Computed values

| compound | space group | theory | density ρ [g/cm³] | energy above the convex hull of competing phases [meV per atom] | E$_{coh}$ [eV atom⁻¹] | N(E$_F$) [per eV per atom] |
|---|---|---|---|---|---|---|
| Mn3InC | Pm-3m | r²SCAN | 7.10 | -43 | 4.05 | 0.47 |
| BaAgIn$_4$ | Cmcm | r²SCAN | 7.16 | 56 | 2.79 | 0.32 |